- BaZn2SnBi (P4/nmm): r²SCAN r2SCAN plasma frequency 4.51 eV, r2SCAN resistivity of a square wire of width 8 nm at 300 K 46.9 μΩ·cm, ρph(77 K) from Ziman's formula with r2SCAN 7.09 μΩ·cm, r2SCAN relative temperature coefficient of the electron-phonon resistivity, d(ln ρ)/dT, at 300 K 0.34 % per K, Drude momentum relaxation time at T = 300 K calculated with r²SCAN 7.6 fs, ratio of the largest to the smallest principal resistivity 13.95
- ZrCu4Sn (F-43m, No. 216): r2SCAN, from the optical spectrum Drude plasma frequency 3.88 eV
- RbBaCuZrO4 (P4/nmm, No. 129): r²SCAN ε_inf 4.25, lowest optical phonon frequency 74 1/cm, highest phonon frequency at Γ with the non-analytical term correction 790 1/cm
- Ba2PtH2S (P-6m2, No. 187): r²SCAN computed VBM–CBM gap 2.30 eV
- CsSbF4 (Pmmn): HSE computed direct gap Eg^dir 5.92 eV
- W2MoMn3B4 (Amm2, No. 38): r²SCAN D_calc 10.87 g/cm3, energy relative to competing phases 18 meV/atom, cohesive energy 6.02 eV atom⁻¹, DOS(EF) 0.30 per eV per atom
- Ba2SbCl (R-3m): r2SCAN+rVV10 cell volume per atom 38.9 Å³ per atom
- Na2CuAs (Cmcm, No. 63), gap: HSE06, wavelength: 589, thickness: 500: r2SCAN+rVV10 computed Kane energy parameter of the lowest vertical band-to-band transition 0.67 eV
- NaAlSiS4 (I-4, No. 82): r²SCAN (remark: without LO-TO splitting) highest phonon wavenumber at q = 0 (without LO–TO splitting) 528 1/cm
- Ti9In3H2 (R3m, No. 160): r²SCAN computed VBM–CBM gap 0.00 eV
- DyTl (Pm-3m): PBEsol, Reuss's bound at 300 K Reuss-averaged bulk modulus at 300 K (PBEsol) 60 GPa
- ZnHf(CN2)3 (P-6c2): r²SCAN (remark: without LO-TO splitting) highest phonon wavenumber at q = 0 (without LO–TO splitting) 2284 1/cm
- SnSbSF3 (Pm): r²SCAN D_calc 4.19 g/cm3, energy relative to competing phases 93 meV/atom, cohesive energy 3.65 eV atom⁻¹
- CaCdF4 (R-3m): r²SCAN formation energy -3.37 eV atom⁻¹
- NBrCl2 (Pmm2, No. 25): r2SCAN+D4 cell volume per atom 34.4 Å³ per atom
- CaZr3P4 (R-3m, No. 166): anisotropic Eliashberg theory in PBEsol superconducting critical temperature Tc (anisotropic Migdal–Eliashberg) 0.6 K
- Li6NiZn2Ge3 (Imm2, No. 44): r²SCAN energy width ΔE of the transparent range above the lowest plasmon resonance 0.00 eV, width of the energy window where the principal components of Re ε differ in sign 0.00 eV, C* 14, L* 64, colour coordinate a* -6, b* -13
- Li2MgHfS4 (I-4, No. 82): HSE computed VBM–CBM gap 4.51 eV
- Na2CuVS4 (P-42m, No. 111): r2SCAN+rVV10 magnetic moment per atom 0.00 μ_B/atom
- Pb2HfSnO6 (R3): r²SCAN formation energy -2.19 eV atom⁻¹
- L21 Cu2ZnAl (Fm-3m, No. 225): r²SCAN cell volume per atom 12.6 Å³ per atom
- KMgCl3 (P4/mbm, No. 127): r²SCAN D_calc 2.33 g/cm3, energy relative to competing phases 13 meV/atom, cohesive energy 3.50 eV atom⁻¹ [lab value: KMgCl3 (phase not stated): density = 2.2 g/cm³]
- Ti2TaN3 (P-3m1): r²SCAN cell volume per atom 9.9 Å³ per atom
- Li5In2Al2 (P-3m1, No. 164): r²SCAN r2SCAN electron-phonon resistivity at 300 K in the lowest-resistivity direction 10.64 μΩ·cm
- LiMgPdZn (F-43m): GGA-PBEsol D_calc 5.71 g/cm3, DOS(EF) 0.35 per eV per atom
- PdO2 (P-3m1): r2SCAN+rVV10 D_calc 6.89 g/cm3, energy relative to competing phases 32 meV/atom, cohesive energy 3.86 eV atom⁻¹ [lab value: PdO2 (rutile, P42/mnm): density = 7.44 g/cm³ (powder, pycnometric)]
- NaZn4Sb3 (P6_3/mmc, No. 194): r²SCAN width of the energy window where the principal components of Re ε differ in sign 0.00 eV, C* 6, L* 72, colour coordinate a* -2, b* -5, flat-surface solar absorptance 60 %
- Ra2TiO4 (C2/m): r²SCAN cell volume per atom 19.0 Å³ per atom
- Ba5Nb8O18 (P4/mmm): r²SCAN formation energy -2.96 eV atom⁻¹
- orthorhombic SrCuO2: r2SCAN, from the optical spectrum Drude plasma frequency 3.15 eV
- CaLaOs4Si4 (P4/mmm, No. 123): r2SCAN+rVV10 magnetic moment per atom 0.00 μ_B/atom
- BaMg2Sn2 (P4/nmm, No. 129): r²SCAN flat-surface solar absorptance 49 %, plasmonic figure of merit −ε′/ε″ at 532 nm 0.00, reflectivity at 532 nm 51 %, T_vis (daylight, 10 nm thick film) 22 %